{"formula": "SrMg4Zn", "sg": "Pmma", "case": "neutral Mg-on-Sr antisite, 48-atom cell", "xc": "PBEsol", "density of states N(E) averaged over approximately EF ± 0.4 eV [states/eV per atom]": 0.480}
{"formula": "trigonal Ta3V8Zr", "sg": "P3m1", "xc": "r²SCAN+SOC", "density of states N(E) averaged over approximately EF ± 0.4 eV [states/eV per atom]": 1.149}
{"formula": "rhombohedral O6SrTa3", "sg": "R3m", "case": "substitutional K on the Sr site, 1 of 5 replaced", "xc": "PBEsol", "density of states N(E) averaged over approximately EF ± 0.4 eV [states/eV per atom]": 0.413}
{"formula": "PuPt5", "sg": "Cm", "case": "Au substituting for Pt (site 3 of 3), 1 in 30", "xc": "TM", "density of states N(E) averaged over approximately EF ± 0.4 eV [states/eV per atom]": 1.196, "spin polarisation in the vicinity of the Fermi level [%]": 0.29, "total magnetic moment per cell [μB]": 0.126, "maximum local spin moment [μB]": 4.497}
{"formula": "orthorhombic GeSi2Sn", "sg": "Pmm2", "case": "substitutional Sb on the Sn site (next to 2 Ge and 2 Sn), 1 of 8 replaced", "xc": "LDA", "density of states N(E) averaged over approximately EF ± 0.4 eV [states/eV per atom]": 0.176}
{"formula": "rhombohedral Hf3Te8Ti", "sg": "R-3m", "xc": "r²SCAN+D3(BJ)", "density of states N(E) averaged over approximately EF ± 0.4 eV [states/eV per atom]": 0.276}
{"formula": "tetragonal IrMg5Pd4", "sg": "P4/mmm", "case": "substitutional Pt on the Ir site, 1 of 4 replaced", "xc": "SOGGA", "density of states N(E) averaged over approximately EF ± 0.4 eV [states/eV per atom]": 0.297}
{"formula": "L12 NbRu3", "case": "substitutional Zr on the Nb site, dopant: Zr, 11.1%", "xc": "HSE12", "density of states N(E) averaged over approximately EF ± 0.4 eV [states/eV per atom]": 0.797}
{"formula": "HfZrInAl", "sg": "P4mm", "xc": "r²SCAN+rVV10", "density of states N(E) averaged over approximately EF ± 0.4 eV [states/eV per atom]": 0.619}
{"formula": "V2MoFe", "sg": "P4/mmm", "case": "neutral V vacancy, 32-atom cell", "xc": "PBEsol", "density of states N(E) averaged over approximately EF ± 0.4 eV [states/eV per atom]": 0.832}
{"formula": "tetragonal dihafnium silicide", "sg": "I4/mcm", "case": "substitutional Pt on the Hf site, 1 of 16 replaced", "xc": "OFR2", "density of states N(E) averaged over approximately EF ± 0.4 eV [states/eV per atom]": 0.553}
{"formula": "monoclinic HfLaN3Nb", "sg": "P2_1/m", "case": "neutral missing La atom, 24-atom host supercell", "xc": "HSE06", "density of states N(E) averaged over approximately EF ± 0.4 eV [states/eV per atom]": 0.281}